Calculated properties

## NaNbO$_{3}$–NaSbO$_{3}$ heterointerface, (001) orientation, at the in-plane lattice constant of NaTa$_{0.5}$Sb$_{0.5}$O$_{3}$
a dielectric-dependent hybrid with spin–orbit coupling results
VBO (first layer − the second layer): 0.691 eV
calculated band gap E$_{g}$ of the first layer: 3.54 eV
calculated band gap E$_{g}$ of the second layer: 3.66 eV